Mn₃IrAl₂ (Amm2) / r²SCAN / ρ: 8.12 g/cm3 / cohesion energy: 4.44 eV atom⁻¹ / Fermi-level density of states: 0.40 per eV per atom
Sr₂Zn₂TiN₄ (P1̄) / r²SCAN / ρ: 5.08 g/cm3 / decomposition energy ΔE_d (compound minus competing phases): 26 meV/atom / cohesion energy: 4.30 eV atom⁻¹
CdSn₅Sb₂ (I4̄2m) / r2SCAN+rVV10 / ρ: 5.60 g/cm3 / decomposition energy ΔE_d (compound minus competing phases): 100 meV/atom / cohesion energy: 2.96 eV atom⁻¹ / Fermi-level density of states: 0.08 per eV per atom
GeBPO₅ (C2/c) / r2SCAN+rVV10 / ρ: 3.44 g/cm3 / decomposition energy ΔE_d (compound minus competing phases): 33 meV/atom / cohesion energy: 5.73 eV atom⁻¹
Ru₃Bi₅ (P1̄) / r2SCAN+rVV10 / ρ: 10.01 g/cm3 / decomposition energy ΔE_d (compound minus competing phases): 57 meV/atom / cohesion energy: 4.05 eV atom⁻¹ / Fermi-level density of states: 0.41 per eV per atom
YGa₃N₄ (P6₃/mmc) / r²SCAN / ρ: 5.81 g/cm3 / decomposition energy ΔE_d (compound minus competing phases): 319 meV/atom / cohesion energy: 4.63 eV atom⁻¹
MgTcCN (R3m) / r²SCAN / ρ: 6.24 g/cm3 / decomposition energy ΔE_d (compound minus competing phases): 238 meV/atom / cohesion energy: 5.36 eV atom⁻¹
MoAl₄C₃ (R3̄m) / r²SCAN / ρ: 4.05 g/cm3 / decomposition energy ΔE_d (compound minus competing phases): 77 meV/atom / cohesion energy: 5.51 eV atom⁻¹ / Fermi-level density of states: 0.15 per eV per atom
PdGeAs₂ (Pbcn) / r2SCAN+rVV10 / ρ: 7.26 g/cm3 / decomposition energy ΔE_d (compound minus competing phases): 42 meV/atom / cohesion energy: 3.89 eV atom⁻¹ / Fermi-level density of states: 0.13 per eV per atom
CoGaNbO6 (Pna21) / r2SCAN+U / ρ: 5.90 g/cm3 / decomposition energy ΔE_d (compound minus competing phases): 111 meV/atom
SrLuAgTe₃ (P2₁/m) / r2SCAN+rVV10 / ρ: 6.84 g/cm3 / cohesion energy: 4.24 eV atom⁻¹
Sc2GeS5 (C2/c) / r2SCAN+rVV10 / ρ: 3.21 g/cm3 / cohesion energy: 4.90 eV atom⁻¹
PaOs₃B (P6̄m2) / r²SCAN / ρ: 17.86 g/cm3 / decomposition energy ΔE_d (compound minus competing phases): 277 meV/atom / cohesion energy: 7.53 eV atom⁻¹ / Fermi-level density of states: 0.93 per eV per atom
Y₂Ni₂O₅ (P2/m) / r2SCAN+U / ρ: 5.92 g/cm3 / decomposition energy ΔE_d (compound minus competing phases): 135 meV/atom
Cu₃Co₄O₇ (R3m) / r2SCAN+U / ρ: 6.32 g/cm3 / decomposition energy ΔE_d (compound minus competing phases): 36 meV/atom
Sr3Sc3Sb4 (C2/m) / r²SCAN / ρ: 4.72 g/cm3 / decomposition energy ΔE_d (compound minus competing phases): 29 meV/atom / cohesion energy: 3.87 eV atom⁻¹ / Fermi-level density of states: 0.25 per eV per atom
Co₅AlSi₂ (Immm) / PBEsol / ρ: 7.43 g/cm3 / decomposition energy ΔE_d (compound minus competing phases): 100 meV/atom / Fermi-level density of states: 0.76 per eV per atom
Cs₃Ag₂AuBi₂ (C2/m) / r²SCAN / ρ: 6.57 g/cm3 / decomposition energy ΔE_d (compound minus competing phases): 14 meV/atom / cohesion energy: 2.36 eV atom⁻¹
CuAuCrO₅ (Cmme) / r2SCAN+U / ρ: 5.67 g/cm3 / decomposition energy ΔE_d (compound minus competing phases): 36 meV/atom
MnSb₂ (Pa3̄) / r²SCAN / ρ: 6.80 g/cm3 / decomposition energy ΔE_d (compound minus competing phases): 75 meV/atom / cohesion energy: 2.84 eV atom⁻¹ / Fermi-level density of states: 0.29 per eV per atom
CoGe₂ (Cmce) / r²SCAN / ρ: 8.00 g/cm3 / decomposition energy ΔE_d (compound minus competing phases): 60 meV/atom / cohesion energy: 4.17 eV atom⁻¹ / Fermi-level density of states: 0.33 per eV per atom [experiment: CoGe2 (face-centered orthorhombic): density = 7.5 g/cm³]
Re₃Ge (R3̄c) / r²SCAN / ρ: 17.21 g/cm3 / cohesion energy: 6.33 eV atom⁻¹ / Fermi-level density of states: 0.604 per eV per atom
Ca3Co3Fe2O12 (I41/acd) / r2SCAN+U / ρ: 4.39 g/cm3 / decomposition energy ΔE_d (compound minus competing phases): 80 meV/atom
TaNb₃Mn₈AlSn₃ (Pm3̄m) / r²SCAN / ρ: 8.24 g/cm3 / decomposition energy ΔE_d (compound minus competing phases): 21 meV/atom / cohesion energy: 4.29 eV atom⁻¹ / Fermi-level density of states: 0.48 per eV per atom
BaGaGe (P3m1) / r²SCAN / ρ: 5.56 g/cm3 / cohesion energy: 3.56 eV atom⁻¹ / Fermi-level density of states: 0.431 per eV per atom
BiCu₄O₃ (P4/nbm) / r2SCAN+rVV10 / ρ: 8.30 g/cm3 / decomposition energy ΔE_d (compound minus competing phases): 246 meV/atom / cohesion energy: 3.94 eV atom⁻¹ / Fermi-level density of states: 0.42 per eV per atom
CrTiSe₂ (P3̄m1) / r²SCAN / ρ: 5.72 g/cm3 / decomposition energy ΔE_d (compound minus competing phases): 80 meV/atom / cohesion energy: 4.27 eV atom⁻¹ / Fermi-level density of states: 0.39 per eV per atom
MgFe₂O₄ (Fd3̄m) / r²SCAN / ρ: 4.41 g/cm3 / cohesion energy: 5.20 eV atom⁻¹ [experiment: density = 4.55 g/cm³ (spinel, X-ray density)]
AuCr₂SbO₄ (P3) / r2SCAN+U+rVV10 / ρ: 7.36 g/cm3 / decomposition energy ΔE_d (compound minus competing phases): 52 meV/atom / Fermi-level density of states: 0.04 per eV per atom
rutile GeO₂ (P4₂/mnm) / r²SCAN / ρ: 6.22 g/cm3 / decomposition energy ΔE_d (compound minus competing phases): -472 meV/atom / cohesion energy: 5.00 eV atom⁻¹ [experiment: density = 6.239 g/cm³ (α, tetragonal, 293 K), cohesive energy = 4.9919 eV per atom (tetragonal, 0 K)]
NiPd₆Sb (P4/nmm) / r²SCAN / ρ: 11.30 g/cm3 / decomposition energy ΔE_d (compound minus competing phases): 42 meV/atom / cohesion energy: 4.17 eV atom⁻¹ / Fermi-level density of states: 0.60 per eV per atom
Mo₂SiO₆ (P2₁) / r²SCAN / ρ: 4.91 g/cm3 / decomposition energy ΔE_d (compound minus competing phases): 48 meV/atom / cohesion energy: 6.03 eV atom⁻¹ / Fermi-level density of states: 0.11 per eV per atom